Simulation summary

Au2Hf (I4/mmm, no. 139) by revPBE → lowest zone-center optical phonon frequency (negative if imaginary) 100.7 cm-1
AlLaSi (I4_1md, no. 109), (001)-plane biaxial strain: +2%, cell clamped out of plane by PBE → lowest zone-center optical phonon frequency (negative if imaginary) 100.7 cm-1